Simulation summary

Calculations on O$_{2}$Ti (I4$_{1}$/amd) (anatase structure, shear on the (011) plane along [100], all other stress components relaxed) with RPBE yield a true shear stress (at 16.6% shear strain) of 9.15 GPa and a true shear stress (at 17.1% shear strain) of 9.33 GPa.